formula  space group  system  functional  remark  surface formation energy [J/m2]
Lu$_7$Ru$_2$Te$_2$(011) slab  No. 44  -  DFT-r2SCAN  -  0.77
LaCuS2  P21/c  (001) surface  DFT-r2SCAN  -  0.61
GaGe$_2$Sb(001) slab  No. 122  -  r²SCAN+rVV10  -  0.85
Ir3Zn  Imm2  (001) surface  DFT-r2SCAN  -  2.17
BiIn$_2$Se$_4$I(001) slab  No. 62  -  r²SCAN+rVV10  -  0.24
Pb18TiSiO22  I4  (101) surface  r²SCAN+rVV10  -  0.56
TcFe$_8$(117) slab  No. 69  -  DFT-r2SCAN  -  2.55
PrMg$_2$Ni$_8$Pd(01$\bar{1}$2) slab  No. 166  -  DFT-r2SCAN  -  1.80
Cs2Pb2Te3  C2/c  (100) surface  r²SCAN+rVV10  perhaps lowered by a distortion  0.28
Pr$_3$BiO$_6$(11$\bar{2}$3) slab  No. 148  -  DFT-r2SCAN  -  0.88
SrBi$_2$O$_6$(10$\bar{1}$2) slab  No. 162  -  DFT-r2SCAN  -  1.03
Hf$_7$Sn$_8$GeO$_{32}$(001) slab  No. 69  -  DFT-r2SCAN  -  1.43
Cu$_2$CdGeTe$_3$Se(100) slab  No. 8  -  r²SCAN+rVV10  may be polar  0.53
Mn$_2$NbS$_6$(001) slab  No. 12  -  r²SCAN+rVV10  -  0.17
Sr$_2$Rh$_3$Cu(10$\bar{1}$1) slab  No. 166  -  DFT-r2SCAN  -  1.11
Nb$_5$Ni$_4$P$_4$(121) slab  No. 87  spin-restricted  DFT-r2SCAN  -  2.28
Sc$_8$CN$_3$(01$\bar{1}$2) slab  No. 166  -  DFT-r2SCAN  -  1.30
Ti$_8$CO$_4$(100) slab  No. 115  -  DFT-r2SCAN  -  1.49
Zr3Te2  I4/mmm  (001) surface  DFT-r2SCAN  -  0.07
ErPd3Zn2(20-23) surface  No. 194  -  DFT-r2SCAN  -  1.45
Cu9Al27As18Se17S  Pmm2  (001) surface  DFT-r2SCAN  -  0.56
LiMg$_3$Rh$_2$(11$\bar{2}$0) slab  No. 164  -  DFT-r2SCAN  -  1.29
Ti$_4$NbIn$_3$(101) slab  No. 139  -  DFT-r2SCAN  -  1.83
CsNd$_2$CuSe$_4$(130) slab  No. 63  -  DFT-r2SCAN  -  0.37
RbLaSe$_4$(110) slab  No. 125  -  r²SCAN+rVV10  may be polar  0.82
C$_6$O$_2$F$_4$ (fluoranil)  No. 14  (100) facet  r²SCAN+rVV10  -  0.10
Cu$_2$CdSnTe$_4$(101) slab  No. 82  -  DFT-r2SCAN  -  0.36
Ra$_3$GeO$_5$(213) slab  No. 140  -  DFT-r2SCAN  may be polar  0.95
Lu$_3$Co$_2$Si$_3$(011) slab  No. 63  -  DFT-r2SCAN  -  1.80
hexagonal palladium silicide(30$\bar{3}$2) slab  -  -  DFT-r2SCAN  -  1.54
Ba12PtAu6  Im-3  (111) surface  DFT-r2SCAN  -  0.31
Hf$_2$Ge(11$\bar{2}$0) slab  No. 189  -  DFT-r2SCAN  -  2.18